Computed values

compound & space group & theory & remark & calculated band gap [eV] \\
\hline
Hg$_{3}$ZnS$_{2}$Se$_{2}$ & C2 & r2SCAN+D3(BJ) & doubtful: the gap is so narrow that the bands may be crossed or inverted & 0.13 \\